Computed values

Within GGA-PBEsol, GeLi3 [Fm-3m] (wavelength: 555, thickness: 10) is found to have a contrast of the reflectance between polarisations at 555 nm of 0 points.